Computed values

| Formula | Symmetry | lab value | Theory | E_form [eV per atom] |
|---|---|---|---|---|
| EuSn3 | Pm-3m, No. 221 | formation enthalpy = -50.48 kcal/mol (AuCu3 type) | r2SCAN | -0.47 |
| MgPd4Sb | C2/m, No. 12 | - | r2SCAN | -0.48 |
| MgPdAuGa | F-43m, No. 216 | - | r2SCAN | -0.54 |
| MgRhPdSb | F-43m, No. 216 | - | r2SCAN | -0.52 |
| Ti6MnAl2 | P-62m, No. 189 | - | r2SCAN | -0.21 |
| InSb2S4I | C2/m, No. 12 | - | r²SCAN+rVV10 | -0.46 |
| C22H20Mn2N4O12P2 | P-1, No. 2 | - | r²SCAN+rVV10 | -0.61 |
| CaSn5Br12 | C2/m, No. 12 | - | r²SCAN+rVV10 | -1.03 |
| TiMn3 | Cm, No. 8 | - | r2SCAN | -0.08 |
| Er2Ni2Sn | P4/mbm, No. 127 | - | r2SCAN | -0.62 |
| C5H4CdN10 | P-1, No. 2 | - | r²SCAN+rVV10 | 0.18 |
| La2MgRh3Si4 | P-4m2, No. 115 | - | r2SCAN | -0.89 |
| Nb5Ag | Cmmm, No. 65 | - | r2SCAN | 0.12 |
| MoNiRu2 | P4/mmm, No. 123 | - | r2SCAN | 0.00 |
| La2AgAuZn4 | Amm2, No. 38 | - | r2SCAN | -0.45 |
| La4CoIn | C2/m, No. 12 | - | r2SCAN | -0.26 |